Simulation summary

We ran r²SCAN on NiIrTi₂Ge₂ in Pmn2₁ and found that its density of states within about 0.4 eV of the Fermi energy is 0.596 states/eV per atom.
When Seᵢ⁰ in SeS₂ in C2 (calculated in a cell of 24 atoms) is calculated with PBE+D3(BJ), the maximum host-atom displacement is 1.571 Å.
We ran LDA on the (100) surface plane of TiHfN in Pmn2₁ (d_slab = 6.2 Å) (remark: doubtful: it includes the strain energy of another functional's geometry) and found that its γ_surf is 2.99 J m⁻².
When InBAs2 in R3m is calculated with PBEsol, the calculated energy band gap is 0.00 eV.
We ran revTPSS on a free-standing 2D crystal of Ge₄STeSe₂ (remark: doubtful) and found that its E_vac − E_VBM is 4.14 eV.
We ran LDA on the (100) surface plane of MoW in Cmmm (d_slab = 7.9 Å) and found that its density of states within about 0.2 eV of the Fermi energy is 1.278 states/eV per atom.
We ran PBEsol on the (0001) surface plane of dhcp Au (d_slab = 7.2 Å) and found that its density of states within about 0.2 eV of the Fermi energy is 0.322 states/eV per atom.
When the (100) surface plane of W₂VTiN₂ in Imm2 (d_slab = 8.4 Å) is calculated with r²SCAN+rVV10, the density of states within about 0.2 eV of the Fermi energy is 0.620 states/eV per atom.